DFT results

1. Ca1 Pt3 Sc2 (space group P4/mmm): PET-MAD-S 1.6 (machine-learned potential) shear modulus (VRH average) 41.07 GPa, VRH-averaged elastic modulus E 107.0 GPa, c11 131.9 GPa, c12 72.06 GPa, c13 62.45 GPa, c33 157.4 GPa
2. BiAs2S4 (space group P1), Te substituting for As (site 4 of 4), 1 in 8: DD-r2SCANH calculated HOMO-LUMO gap 0.957 eV, total spin moment per cell 1 Bohr magnetons, maximum local spin moment 0.418 Bohr magnetons
3. Cu1 Na1 Te3 Zr1(100) (space group Pnma), 14.7 Å film: r2SCAN meta-GGA ionization potential (IP) 3.6 eV
4. Ca2 Ga4 Ir1 Pd3 (space group C222), Al atom occupying a Ga lattice site (site 1 of 3), 1 in 12: MACE-MPA-0 (machine-learned potential) substitution energy -0.2 eV
5. ordered Sr2.5Ca0.5Zn2(110) (space group P4/mmm), 5.4 Å film: PET-MAD-S 1.6 (machine-learned potential) surface energy 0.5 J m⁻²
6. Ge2 Rh1 Y1 Zn1(100) (space group I-4m2), 4.0 Å film: r2SCAN+rVV10 density of electronic states g(E) within roughly 0.2 eV on either side of the Fermi level 0.465 states/eV per atom
7. Ba4SrCaO6 (space group C2/m): rigid-ion Morse (force field) (remark: doubtful: the cell and its end members may not have kept one structure) mixing energy relative to Ba2SrO3 and Ba2CaO3 in the Immm structure 1.538 meV atom⁻¹
8. Co1 Fe2 Sn1 (space group F-43m), neutral Sn-on-Co antisite defect, 32-atom cell: DFT (PBEsol) density of electronic states g(E) within roughly 0.4 eV on either side of the Fermi level 0.712 states/eV per atom, spin polarization near the Fermi level -27.02 %, total spin moment per cell 41.62 Bohr magnetons, maximum local spin moment 2.744 Bohr magnetons